Crystal & Space group & Method & Remark & Result & lab value \\
\hline
Al8OsW11O48 & P1 & DFT-r2SCAN & - & magnetic moment per atom 0.0 μB/atom & - \\
KPb4(AsO4)3 & P63 & DFT-HSE06 & - & theoretical electronic band gap 4.6 eV & - \\
Ti$_{9}$Sc$_{4}$C$_{11}$ & C2/m & DFT-r2SCAN & - & crystallographic density D$_{x}$ 4.36 g cm⁻³; decomposition energy ΔE$_{d}$ (compound minus competing phases) 25 meV atom⁻¹; DOS at the Fermi level 0.19 per eV per atom & - \\
effenbergerite (CuBaSi$_{4}$O$_{10}$) & - & r2SCAN+U & the magnetic order is undecided & magnetic moment per atom 0.1 μB/atom & - \\
SnInTe$_{3}$(0001) & R3m & DFT-r2SCAN & - & surface energy γ 0.0 J/m² & - \\
Si$_{3}$N$_{4}$ & C2/m & DFT-HSE06 & - & theoretical minimum direct energy gap 4.65 eV & Si3N4 (γ, spinel, Fd-3m): band gap = 5.05 eV (direct) \\
NiCoNbZrSi$_{2}$ & Pmn2$_{1}$ & DFT-r2SCAN & - & atomic volume 14 Å³/atom & - \\
Zn$_{2}$LiBS$_{4}$ & Pmc2$_{1}$ & DFT-r2SCAN & - & average electron effective mass 0.52 mₑ & - \\